SnSi3O8 (C2/m)
functional: rigid-ion Morse (force field)
volume: 9.2 Å³ per atom

In2Ga2P3Sb (Pm)
functional: PBE
volume: 25.7 Å³ per atom

barium strontium oxide (BaSrO2) (R-3m)
functional: MACE-MPA-0 (machine-learned potential)
volume: 28.8 Å³ per atom

In2GaSbAs2 (P3m1)
functional: SevenNet-0 (machine-learned potential)
volume: 29.8 Å³ per atom